DFT results

Task: estimate the hybrid DFT (HSE06) result for a C atom (bonded to 1 F at 1.33 Å and 3 Si at 1.99 to 2.03 Å; bonded to the added F; 0.4 Å into the amorphous SiO2 from the interface at the Si face (0001) of 4H-SiC) at a C dangling bond (backed by three Si, a C adatom over a second-layer C) with added F (charge 0; 1.1 Å into the amorphous SiO2 from the interface at the Si face (0001) of 4H-SiC) in a stack of SiO2 on polar 4H-SiC surfaces (remark: one small model of the interface).
Answer: net charge on C from ground-state IAO population analysis -0.30 e